{"compound": "aqueous acid–base equilibrium C7H6NO4⁺ ⇌ H⁺ + C7H5NO4", "system": "ligand, in any protonation state: dipicolinate", "method": "PBE0-D3(BJ)/SMD//B3LYP-D4 with 12 explicit outer waters", "remark": "the method's mean absolute error on like measurements is 1.6 log units", "pKa at 25 °C": -0.8}
{"compound": "addition of H2O to aqueous [Ti(C2H3O2)(OH)3(H2O)] with loss of H⁺ to form [TiO(C2H3O2)(OH)2(H2O)2]⁻", "system": "ligand, in any protonation state: acetate", "method": "LC-ωPBE-D3(BJ)/SMD//B3LYP-D4 with no outer waters and a literature proton hydration energy", "remark": "the same calculation in ωB97M-V/SMD missed its lab check; the method's mean absolute error on like measurements is 4.1 log units", "pKa at 25 °C": 10.8}
{"compound": "aqueous acid–base equilibrium C3H5N2⁺ ⇌ H⁺ + C3H4N2", "system": "ligand, in any protonation state: imidazole", "method": "PBE0-D3(BJ)/SMD//B3LYP-D4 with no outer waters and a literature proton hydration energy", "remark": "the same calculation in ωB97M-V/SMD missed its lab check; the method's mean absolute error on like measurements is 3.8 log units", "pKa at 25 °C": 6.9}
{"compound": "acid dissociation [TeO(HO2)(OH)4]⁻ ⇌ [TeO2(HO2)(OH)3]²⁻ + H⁺ in aqueous solution", "system": "ligand, in any protonation state: peroxide", "method": "ωB97M-V/SMD//B3LYP-D4 with no outer waters and a literature proton hydration energy", "remark": "this method missed its lab check; the method's mean absolute error on like measurements is 4.1 log units", "pKa at 25 °C": 11.1, "standard Gibbs energy of reaction at 25 °C [kJ/mol]": 63.1}
{"compound": "acid dissociation [CrF4(H2O)2]⁻ ⇌ [CrF4(OH)(H2O)]²⁻ + H⁺ in aqueous solution", "method": "r²SCAN-D4/SMD//B3LYP-D4 with 12 explicit outer waters", "remark": "the same calculation in ωB97M-V/SMD missed its lab check; the method's mean absolute error on like measurements is 2.6 log units", "pKa at 25 °C": 8.1}
{"compound": "aqueous acid–base equilibrium C2H9N2⁺ ⇌ H⁺ + C2H8N2", "system": "ligand, in any protonation state: ethylenediamine", "method": "ωB97M-V/SMD//B3LYP-D4 with 12 explicit outer waters plus a DLPNO-CCSD(T) correction found without them", "remark": "the method's mean absolute error on like measurements is 1.0 log units; a structure keeps a stray imaginary mode", "pKa at 25 °C": 10.6}
{"compound": "acid dissociation HCO3⁻ ⇌ CO3²⁻ + H⁺ in aqueous solution", "system": "ligand, in any protonation state: carbonate", "method": "PBE0-D3(BJ)/SMD//B3LYP-D4 with 12 explicit outer waters", "remark": "the method's mean absolute error on like measurements is 1.6 log units", "pKa at 25 °C": 9.8}
{"compound": "aqueous dissociation ([Mn(NH3)(H2O)6]^2+ = [Mn(NH3)(OH)(H2O)4]^+ + H2O + H^+)", "method": "PBE0-D3(BJ)/SMD//B3LYP-D4 with no outer waters and a literature proton hydration energy", "remark": "the same calculation in ωB97M-V/SMD missed its lab check; the method's mean absolute error on like measurements is 4.1 log units", "pKa at 25 °C": 7.4}
{"compound": "ionization of [Hg(OH)2(H2O)] in water to its conjugate base [Hg(OH)3]⁻ and H⁺", "method": "ωB97M-V/SMD//B3LYP-D4 with 12 explicit outer waters plus a DLPNO-CCSD(T) correction found without them", "remark": "the same calculation in ωB97M-V/SMD missed its lab check; the method's mean absolute error on like measurements is 1.9 log units", "pKa at 25 °C": 14.7}
{"compound": "acid ionization of [RuO3(OH)(H2O)] to [RuO4]⁻ and H⁺ with loss of H2O in aqueous solution", "method": "ωB97M-V/SMD//B3LYP-D4 with no outer waters and a literature proton hydration energy", "remark": "this method missed its lab check; the method's mean absolute error on like measurements is 4.1 log units", "pKa at 25 °C": -5.2, "standard Gibbs energy of reaction at 25 °C [kJ/mol]": -29.4}
{"compound": "acid dissociation equilibrium [In(NH3)2(H2O)4]³⁺ ⇌ [In(NH3)2(OH)(H2O)3]²⁺ + H⁺ in water", "method": "PBE0-D3(BJ)/SMD//B3LYP-D4 with no outer waters and a literature proton hydration energy", "remark": "the same calculation in ωB97M-V/SMD missed its lab check; the method's mean absolute error on like measurements is 4.1 log units", "pKa at 25 °C": 2.5}
{"compound": "acid ionization of [Ge(C6H6O7)(OH)2(H2O)2] to [Ge(C6H5O7)(OH)2(H2O)]⁻ and H⁺ with loss of H2O in aqueous solution", "system": "ligand, in any protonation state: citrate", "method": "PBE0-D3(BJ)/SMD//B3LYP-D4 with 12 explicit outer waters", "remark": "the same calculation in ωB97M-V/SMD missed its lab check; the method's mean absolute error on like measurements is 2.2 log units", "pKa at 25 °C": -3.0}
{"compound": "the aqueous equilibrium HI ⇌ I⁻ + H⁺", "method": "ωB97M-V/SMD//B3LYP-D4 with 12 explicit outer waters plus a DLPNO-CCSD(T) correction found without them", "remark": "the method's mean absolute error on like measurements is 1.0 log units; a species often fell apart among outer waters", "pKa at 25 °C": -13.0}
{"compound": "reaction [Cu(NH3)(H2O)2]⁺ ⇌ [Cu(NH3)(OH)] + H2O + H⁺ in aqueous solution", "method": "LC-ωPBE-D3(BJ)/SMD//B3LYP-D4 with no outer waters and a literature proton hydration energy", "remark": "the same calculation in ωB97M-V/SMD missed its lab check; the method's mean absolute error on like measurements is 4.1 log units", "pKa at 25 °C": 8.0}
{"compound": "loss of H⁺ from [Ce(H3SiO4)(H2O)7]²⁺ to form [Ce(H3SiO4)(OH)(H2O)6]⁺ in aqueous solution", "system": "ligand, in any protonation state: silicate", "method": "PBE0-D3(BJ)/SMD//B3LYP-D4 with 12 explicit outer waters", "remark": "the same calculation in ωB97M-V/SMD missed its lab check; the method's mean absolute error on like measurements is 2.2 log units", "pKa at 25 °C": 10.4}
{"compound": "ionization of [TaF4(OH)(H2O)] in water to its conjugate base [TaF4(OH)2]⁻ and H⁺", "method": "ωB97M-V/SMD//B3LYP-D4 with 12 explicit outer waters", "remark": "this method missed its lab check; the method's mean absolute error on like measurements is 1.6 log units", "pKa at 25 °C": 0.8, "standard Gibbs energy of reaction at 25 °C [kJ/mol]": 4.7}
{"compound": "acid dissociation [SiO(OH)3]⁻ ⇌ [SiO2(OH)2]²⁻ + H⁺ in aqueous solution", "method": "r²SCAN-D4/SMD//B3LYP-D4 with 12 explicit outer waters", "remark": "the same calculation in ωB97M-V/SMD missed its lab check; the method's mean absolute error on like measurements is 2.6 log units", "pKa at 25 °C": 10.1}
{"compound": "loss of H⁺ from [Sc(OH)(H2O)5]²⁺ to form [Sc(OH)2(H2O)4]⁺ in aqueous solution", "method": "ωB97M-V/C-PCM//B3LYP-D4 with no outer waters and a literature proton hydration energy", "remark": "the same calculation in ωB97M-V/SMD missed its lab check; a structure keeps a stray imaginary mode", "pKa at 25 °C": -0.1}
{"compound": "ionization of [Ta(H3SiO4)(OH)4(H2O)] in water to its conjugate base [TaO(H3SiO4)(OH)3(H2O)]⁻ and H⁺", "system": "ligand, in any protonation state: silicate", "method": "PBE0-D3(BJ)/SMD//B3LYP-D4 with 12 explicit outer waters", "remark": "the same calculation in ωB97M-V/SMD missed its lab check; the method's mean absolute error on like measurements is 2.2 log units", "pKa at 25 °C": 6.4}
{"compound": "ionization of [Hf(HPO4)(OH)2(H2O)3] in water to its conjugate base [Hf(HPO4)(OH)3(H2O)2]⁻ and H⁺", "system": "ligand, in any protonation state: phosphate", "method": "r²SCAN-D4/SMD//B3LYP-D4 with no outer waters and a literature proton hydration energy", "remark": "the same calculation in ωB97M-V/SMD missed its lab check; the method's mean absolute error on like measurements is 4.0 log units", "pKa at 25 °C": 2.3}
{"compound": "loss of H⁺ from [Sn(C2H3N3)(H2O)3]²⁺ to form [Sn(C2H3N3)(OH)(H2O)2]⁺ in aqueous solution", "system": "ligand, in any protonation state: 1,2,4-triazole", "method": "ωB97M-V/SMD//B3LYP-D4 with 12 explicit outer waters", "remark": "this method missed its lab check; the method's mean absolute error on like measurements is 1.6 log units", "pKa at 25 °C": 3.0, "standard Gibbs energy of reaction at 25 °C [kJ/mol]": 17.3}
{"compound": "the aqueous equilibrium [V(OH)2(H2O)4]⁺ ⇌ [V(OH)3(H2O)3] + H⁺", "method": "ωB97M-V/C-PCM//B3LYP-D4 with no outer waters and a literature proton hydration energy", "remark": "the same calculation in ωB97M-V/SMD missed its lab check", "pKa at 25 °C": 7.1}
{"compound": "ionization of aqueous C3H4N2 to C3H3N2⁻ and H⁺", "system": "ligand, in any protonation state: pyrazole", "method": "r²SCAN-D4/SMD//B3LYP-D4 with no outer waters and a literature proton hydration energy", "remark": "the same calculation in ωB97M-V/SMD missed its lab check; the method's mean absolute error on like measurements is 3.4 log units", "pKa at 25 °C": 20.2}
{"compound": "the aqueous equilibrium [Pt(NH3)(H2O)3]²⁺ ⇌ [Pt(NH3)(OH)(H2O)2]⁺ + H⁺", "method": "LC-ωPBE-D3(BJ)/SMD//B3LYP-D4 with no outer waters and a literature proton hydration energy", "remark": "the same calculation in ωB97M-V/SMD missed its lab check; the method's mean absolute error on like measurements is 4.1 log units", "pKa at 25 °C": 1.4}